CuO₆Ru₂ in P4₂/mnm, No. 136
functional: hybrid DFT (HSE06)
calculated E_g (direct): 1.01 eV

C₁₃H₁₈O₃ in P2₁, No. 4
functional: hybrid DFT (HSE06)
calculated E_g (direct): 5.51 eV
calculated energy gap including spin-orbit interaction: 5.44 eV